DFT results

Q: What does r2SCAN+U+rVV10 give for SnMoO₂ (P2/c)?
A: The magnitude of the spin contribution to the molybdenum magnetic moment in the presence of SOC is 1.75 Bohr magnetons.

Task: estimate the r2SCAN+rVV10 result for HgSb₂F₁₂ (P1̄).
Answer: E_exf per unit area 17.0 meV/Å², E_exf 29 meV atom⁻¹ and monolayer ionization energy 11.05 eV

Q: What does DFT-HSE06 give for a missing N atom paired with N-site C in wurtzite GaN (P6₃mc) (remark: shallow levels aren't counted)?
A: The most positive stable charge state is 2 e and the most negative stable charge state is 0 e.

Q: What does DFT-HSE06 give for S on O's site in α-Sr3(PO4)2 (R-3m) (site 6c at 0 0 0.33)?
A: The (+2/0) defect level above the top of the valence band is 1.65 eV, the (+2/0) defect level below the bottom of the conduction band is 5.79 eV, the (0/−2) defect level above the top of the valence band is 6.28 eV and the (0/−2) defect level below the bottom of the conduction band is 1.16 eV.

Q: What does r2SCAN+rVV10 give for CuSeF (C2/m)?
A: The d_NN(Cu–F) is 2.05 Å and the closest Se–Se contact distance is 2.34 Å.

Task: estimate the DFT-HSE06 result for a (110)-oriented surface of TiGe₂O₆ (C2/c) (O-terminated, with O and Ti beneath, from the bulk band edges).
Answer: conduction band minimum below the vacuum level 3.67 eV

Task: estimate the DFT-r2SCAN result for the (001) surface of DyRh2Ge2 (I4/mmm) (ending in half a plane of Dy over Ge).
Answer: specific surface energy 1.34 J/m²

Task: estimate the r2SCAN+rVV10 result for a (331)-oriented surface of Cs₂GeCl₆ (Fm3̄m) (terminated by 2 Cl, with CsCl beneath).
Answer: specific surface energy 0.21 J/m²

Q: What does DD-RSH-CAM give for a H interstitial defect in Tm₃B₅O₁₂ (Pmna) (remark: 4f levels left out)?
A: The (+1/−1) defect level above the top of the valence band is 6.29 eV and the (+1/−1) defect level below the bottom of the conduction band is 2.65 eV.

Q: What does DFT-r2SCAN give for a (0001)-oriented surface of Ti₆Bi₂As (P6̄2m) (Ti₃Bi₂-terminated, with Ti₃As beneath)?
A: The work function Φ is 4.04 eV.

Q: What does DFT-r2SCAN give for a (001)-oriented surface of CaLa₅Y₆ (C2/m) (terminated by 3 Y, with 3 La beneath and, on the other side, CaLa₂-terminated, with 3 Y beneath)?
A: The mean E_surf is 0.93 J/m² and the average tensile surface stress (τ_11 + τ_22)/2 is 0.5 N/m.

Q: What does DFT-r2SCAN give for a (130)-oriented surface of Ca₄N₂S (Cmcm) (CaS-terminated, with 2 Ca beneath, from the bulk band edges)?
A: The conduction band minimum below the vacuum level is 1.84 eV.